Hg4SSeTe2 (I-42m) was studied in DFT-HSE06, where its V/N equals 31.5 A^3/atom.
Ti2NbSi2 (P4/mbm) (+3% [110] uniaxial strain) was studied in r2SCAN+SOC, where its theoretical band gap equals 0.00 eV.
Ti3Rh2NiGaAl2 (Amm2) was studied in r2SCAN+rVV10, where its ΔH_f equals -0.76 eV atom⁻¹.
Hf3NbN4 (P-6m2) was studied in DFT-HSE06, where its density of states N(E) averaged over approximately E_F ± 0.2 eV equals 0.292 states/eV per atom.
Ba2PdCu (R3m) was studied in rSCAN (remark: doubtful: it includes the strain energy of another functional's geometry), where its ΔH_f equals -0.31 eV atom⁻¹.
K2SrSiO4 (I-42m) was studied in SOGGA11, where its ΔH_f equals -1.98 eV atom⁻¹.
Within MACE-MPA-0 (machine-learned potential), Cs2KRbO4Cl2 (Cm) is found to have a K_0 of 15 GPa.
InAl3As4 (P3m1) was studied in DFT-PBEsol, where its ΔH_f equals -0.35 eV atom⁻¹.